{"compound": "trigonal In2NP", "space_group": "P3m1", "system": "(11-20) face, 3.8 Å film", "method": "PBEsol", "electron affinity χ [eV]": 3.80}